First-principles data

transition-state theory on rev-vdW-DF2//r2SCAN+rVV10 (no better than guessing on published processes) predicts that the initial uptake of MoCl5 after the inhibitor acetylacetone (enol) (100 Pa; a full layer wherever it stays) on bare Ru(0001) versus amorphous SiO2 with 4.1 OH per nm² (precursor at 10 Pa) (remark: this method missed its lab check on sticking probabilities; first steps on ideal surfaces, not a film's selectivity; one patch of a glass that a learned potential made; the slab has a lower form; this approach missed its lab check on selectivity; uptake on Ru(0001) is rough; uptake on SiO2 may be too low) has a log10(R_Ru(0001)/R_SiO$_{2}$) for uptake at 250 °C of 2.0, a log10(R_Ru(0001)/R_SiO$_{2}$) for uptake at 400 °C of 2.4 and a log10(R_Ru(0001)/R_SiO$_{2}$) for uptake at 550 °C of 2.2.